ordered Ge0.5Si0.5O2 in P2_1, +3% strain along the [100] axis, no transverse cell relaxation by HSE06@PBE → computed E_g^dir 5.877 eV